Zr₅Ga₄ [P6₃/mcm] by r2SCAN → density 6.97 g/cm³, signed distance to the hull of all other phases (positive above) 49 meV atom⁻¹, cohesive energy per atom 5.04 eV atom⁻¹, DOS at the Fermi level 0.85 per eV per atom
AgCr3O8 [C2/m] by r²SCAN+rVV10 → density 4.20 g/cm³, signed distance to the hull of all other phases (positive above) -5 meV atom⁻¹, cohesive energy per atom 4.86 eV atom⁻¹
L12 MnPd₃ [Pm3̄m] by r2SCAN → density 10.46 g/cm³, signed distance to the hull of all other phases (positive above) -1 meV atom⁻¹, cohesive energy per atom 4.24 eV atom⁻¹, DOS at the Fermi level 0.79 per eV per atom
TlYP₂Se₆ [P2₁] by r2SCAN → density 5.12 g/cm³, signed distance to the hull of all other phases (positive above) -32 meV atom⁻¹, cohesive energy per atom 3.58 eV atom⁻¹
strontium peroxide [I4/mmm] by r²SCAN+rVV10 → density 4.83 g/cm³, signed distance to the hull of all other phases (positive above) -113 meV atom⁻¹, cohesive energy per atom 4.71 eV atom⁻¹; vs experiment: density = 4.78 g/cm³ (tetragonal, 298 K)
Ti₃GaC₂ MAX phase by r2SCAN → density 5.26 g/cm³, signed distance to the hull of all other phases (positive above) -9 meV atom⁻¹, cohesive energy per atom 6.28 eV atom⁻¹, DOS at the Fermi level 0.28 per eV per atom
Zr₁₅VO₃₂ [P1] by r²SCAN+U → density 5.69 g/cm³, signed distance to the hull of all other phases (positive above) 17 meV atom⁻¹
Ti2TaC3 [Immm] by r2SCAN → density 8.26 g/cm³, cohesive energy per atom 7.65 eV atom⁻¹, DOS at the Fermi level 0.253 per eV per atom